Calculations on Al2Pt (Fm-3m) (cubic fluorite phase, isotropic in-plane tensile strain in (111), stress-free along the normal) with DFT (r2SCAN) yield a stored elastic energy when biaxially strained by 0.8% of 1.4 meV/atom, a stored elastic energy when biaxially strained by 2% of 8.6 meV/atom, a stored elastic energy when biaxially strained by 4% of 34.4 meV/atom and a stored elastic energy when biaxially strained by 6% of 76.8 meV/atom.

Calculations on CuZn (Pm-3m) (in tension along [111], other stresses relaxed) with DFT (r2SCAN) (remark: past the first instability in r2SCAN) yield an elastic strain energy per atom under a tensile strain of 5% of 20.2 meV/atom, an elastic strain energy per atom under a tensile strain of 7.5% of 40.3 meV/atom, an elastic strain energy per atom under a tensile strain of 10% of 64.5 meV/atom, an elastic strain energy per atom under a tensile strain of 12.5% of 91.5 meV/atom, an elastic strain energy per atom under a tensile strain of 15% of 120.5 meV/atom and an elastic strain energy per atom under a tensile strain of 17.5% of 149.8 meV/atom.

Calculations on S2Zr (P-3m1) (1T, (0001)[1-100] shear, other stresses relaxed) with r²SCAN+rVV10 (remark: the indices depend on the axes' setting, which may be turned 180° about c from the usual one) yield a strain energy at 1.4% shear strain of 0.1 meV/atom, a strain energy at 3.5% shear strain of 0.8 meV/atom, a strain energy at 7% shear strain of 2.6 meV/atom, a strain energy at 8.8% shear strain of 3.7 meV/atom, a strain energy at 10.5% shear strain of 4.8 meV/atom and a strain energy at 14% shear strain of 6.7 meV/atom.

With DFT (r2SCAN), we obtain for TiAl (P4/mmm) (L10 structure, in tension along [101], other stresses relaxed) (remark: run without spin, though a magnetic state lies lower at the highest stress) an elastic strain energy per atom under a tensile strain of 1% of 1.1 meV/atom, an elastic strain energy per atom under a tensile strain of 2.5% of 6.2 meV/atom, an elastic strain energy per atom under a tensile strain of 5% of 22.1 meV/atom, an elastic strain energy per atom under a tensile strain of 7.5% of 45.3 meV/atom, an elastic strain energy per atom under a tensile strain of 10% of 74.0 meV/atom and an elastic strain energy per atom under a tensile strain of 12.5% of 106.0 meV/atom.